First-principles data

Pb2ZrTiO6 (P4/mmm), started as Cmmm / MACE-MPA-0 (machine-learned potential) / ΔE (vs. P4/mmm phase): 0.00 meV/atom
ordered SrZr0.5Ti0.5O3 (No. 99) / PBEsol / ΔE (vs. P4/mmm phase): -5.00 meV/atom